Q: What does PET-OMat-S+D3(BJ) (machine-learned potential) give for HgZn4SeTe4(11-20) surface in R3m, No. 160 (8.6-Å-thick slab)?
A: The surface energy is 0.36 J/m².

Q: What does LDA give for HfPdSi2(010) surface in Pmc2_1, No. 26 (20.9-Å-thick slab) (remark: doubtful: it includes the strain energy of another functional's geometry)?
A: The surface energy is 2.86 J/m².

Q: What does HSE06 give for CaRuCoAs2(100) surface in I-4m2, No. 119 (4.0-Å-thick slab) (remark: doubtful: it includes the strain energy of another functional's geometry)?
A: The surface energy is 1.05 J/m².

Task: estimate the PBEsol result for RhAg3Zn4(110) surface in P4/mmm, No. 123 (8.6-Å-thick slab).
Answer: surface energy 1.31 J/m²

Q: What does LDA give for the (10-10) surface of Nb2C in P-3m1 (13.5 Å film) (remark: doubtful: it includes the strain energy of another functional's geometry)?
A: The surface energy is 3.41 J/m².

Q: What does HSE06 give for Sr5Au4Ge(101) surface in P4/mmm, No. 123 (11.0-Å-thick slab) (remark: doubtful: it includes the strain energy of another functional's geometry)?
A: The surface energy is 0.70 J/m².

Task: estimate the HSE06 result for SnGeTe2(010) surface in Cm, No. 8 (8.6-Å-thick slab) (remark: doubtful: it includes the strain energy of another functional's geometry).
Answer: surface energy 0.16 J/m²

Q: What does HISS give for MgPtPd4(010) surface in Cmmm, No. 65 (17.4-Å-thick slab) (remark: doubtful: it includes the strain energy of another functional's geometry)?
A: The surface energy is 1.43 J/m².